{"formula": "NiAgAsCl", "sg": "R3m, #160", "case": "biaxially strained by +1.6% in the (0001) plane", "xc": "PBEsol", "density of states within about 0.2 eV of the Fermi energy [states/eV per atom]": 0.595, "mean magnitude of the group velocity on the Fermi surface [10⁵ m/s]": 3.367, "strain energy per atom [meV per atom]": 2.386, "average in-plane stress (tensile positive) [GPa]": 1.169}
{"formula": "Hg₂PBr", "sg": "R3m, #160", "case": "with the lattice vectors of Hg₂PCl", "xc": "PBE", "density of states within about 0.2 eV of the Fermi energy [states/eV per atom]": 0.099}
{"formula": "ordered Zr₀.₅Ti₀.₅Si", "sg": "Pmc2₁, #26", "case": "uniaxially strained by +1% along [001]", "xc": "PBEsol", "density of states within about 0.2 eV of the Fermi energy [states/eV per atom]": 0.303, "strain energy per atom [meV per atom]": 0.857, "stress along the uniaxial loading direction (positive for tension) [GPa]": 1.694}
{"formula": "P₂OSe₂", "sg": "P4/nmm, #129", "xc": "PBE+D3(BJ)", "remark": "doubtful", "density of states within about 0.2 eV of the Fermi energy [states/eV per atom]": 0.072}
{"formula": "SbGa2As3", "sg": "Imm2", "xc": "LDA", "remark": "doubtful: it relaxed to a cell whose proportions differ from the given one's by over 8%", "density of states within about 0.2 eV of the Fermi energy [states/eV per atom]": 0.189}
{"formula": "Al₃Ru₂Rh", "sg": "P3̄m1, #164", "xc": "RPBE", "density of states within about 0.2 eV of the Fermi energy [states/eV per atom]": 0.535}
{"formula": "Pb₃SiGe₄", "sg": "P3m1, #156", "case": "with the lattice vectors of Sn₃SiGe₄", "xc": "PBE+D3(BJ)", "density of states within about 0.2 eV of the Fermi energy [states/eV per atom]": 0.111}
{"formula": "barium metal-I", "xc": "PBE", "density of states within about 0.2 eV of the Fermi energy [states/eV per atom]": 1.257, "mean magnitude of the group velocity on the Fermi surface [10⁵ m/s]": 3.731, "Voigt–Reuss–Hill shear modulus [GPa]": 5.73, "Young's modulus (Voigt–Reuss–Hill average) [GPa]": 14.14, "c11 [GPa]": 11.91, "c12 [GPa]": 7.32, "experiment": "shear modulus 4.9 GPa (bcc), Young's modulus 12.8 GPa (bcc), C11 12.6 GPa (single crystal), C12 8 GPa (single crystal)"}
{"formula": "ZrRu3B2", "sg": "P6/mmm", "xc": "PBE", "density of states within about 0.2 eV of the Fermi energy [states/eV per atom]": 0.835}
{"formula": "Al₂CoIr", "sg": "P4/mmm, #123", "case": "uniaxially strained by +2.4% along [001]", "xc": "PBE", "density of states within about 0.2 eV of the Fermi energy [states/eV per atom]": 0.329, "mean magnitude of the group velocity on the Fermi surface [10⁵ m/s]": 4.068, "degree of spin polarisation around EF [%]": 41.52, "largest on-site spin moment [μ_B]": 0.341}
{"formula": "RuTa", "sg": "P4/mmm, #123", "case": "uniaxially strained by +3.6% along [100]", "xc": "PBE", "density of states within about 0.2 eV of the Fermi energy [states/eV per atom]": 1.085, "mean magnitude of the group velocity on the Fermi surface [10⁵ m/s]": 4.345, "strain energy per atom [meV per atom]": 12.60, "stress along the uniaxial loading direction (positive for tension) [GPa]": 6.397}
{"formula": "TaSnSe4", "sg": "P-6m2", "xc": "PBE+D3(BJ)", "density of states within about 0.2 eV of the Fermi energy [states/eV per atom]": 0.521, "Drude plasma energy ħω_p averaged over directions [eV]": 2.493, "Drude plasma frequency for light polarized in the basal plane [eV]": 2.693, "Drude plasma energy ħω_p along the c axis [eV]": 2.033, "bulk resistivity × MFP, directional mean [10⁻¹⁶ Ω m²]": 26.37, "ab-plane ρ × λ [10⁻¹⁶ Ω m²]": 21.87}
{"formula": "PtSnTaS₆", "sg": "P3m1, #156", "case": "uniaxially strained by -3% along [11̄00]", "xc": "rev-vdW-DF2", "density of states within about 0.2 eV of the Fermi energy [states/eV per atom]": 0.220, "strain energy per atom [meV per atom]": 7.899, "stress along the uniaxial loading direction (positive for tension) [GPa]": -4.107}
{"formula": "Ge3C", "sg": "C2/m", "case": "+2% biaxial strain in the (010) plane, other dimensions held", "xc": "r2SCAN+rVV10", "density of states within about 0.2 eV of the Fermi energy [states/eV per atom]": 0.054}
{"formula": "B19 PdTi", "sg": "Pmma, #51", "case": "uniaxial [010] strain of +4.5%, laterally clamped", "xc": "revPBE", "density of states within about 0.2 eV of the Fermi energy [states/eV per atom]": 1.413, "mean magnitude of the group velocity on the Fermi surface [10⁵ m/s]": 2.521}
{"formula": "Mn₂ScInO₆", "sg": "P3̄m1, #164", "case": "magnetic moments reversed on every other (0001) plane", "xc": "optB88-vdW", "density of states within about 0.2 eV of the Fermi energy [states/eV per atom]": 0.143, "largest on-site spin moment [μ_B]": 3.361}
{"formula": "Co3Cu2", "sg": "C2/m", "case": "+0.8% biaxial strain in the (100) plane", "xc": "PBE", "density of states within about 0.2 eV of the Fermi energy [states/eV per atom]": 1.008, "degree of spin polarisation around EF [%]": -68.70, "largest on-site spin moment [μ_B]": 1.609}
{"formula": "MoW₂GeSi₅", "sg": "Cm, #8", "case": "biaxially strained by +0.75% in the (001) plane", "xc": "LDA", "remark": "doubtful", "density of states within about 0.2 eV of the Fermi energy [states/eV per atom]": 0.110}
{"formula": "SrPbNb2O6", "sg": "P4/mmm", "xc": "PBEsol", "density of states within about 0.2 eV of the Fermi energy [states/eV per atom]": 0.305}
{"formula": "NbHfSr₂O₆", "sg": "I4/m, #87", "case": "biaxially strained by -1.5% in the (100) plane", "xc": "PBE", "density of states within about 0.2 eV of the Fermi energy [states/eV per atom]": 0.241}
{"formula": "gamma′-tetranickel nitride", "xc": "PBE", "density of states within about 0.2 eV of the Fermi energy [states/eV per atom]": 1.593, "degree of spin polarisation around EF [%]": -49.02, "largest on-site spin moment [μ_B]": 0.671}
{"formula": "CuZrSiAs", "sg": "P4/nmm, #129", "xc": "PBE", "density of states within about 0.2 eV of the Fermi energy [states/eV per atom]": 0.182}
{"formula": "Fe3CoPtNi", "sg": "P4mm", "xc": "r2SCAN", "density of states within about 0.2 eV of the Fermi energy [states/eV per atom]": 0.597, "degree of spin polarisation around EF [%]": -54.05, "largest on-site spin moment [μ_B]": 3.084}
{"formula": "MoTa", "sg": "Cmmm, #65", "case": "biaxially strained by +0.8% in the (001) plane", "xc": "r2SCAN", "density of states within about 0.2 eV of the Fermi energy [states/eV per atom]": 0.713, "mean magnitude of the group velocity on the Fermi surface [10⁵ m/s]": 6.617}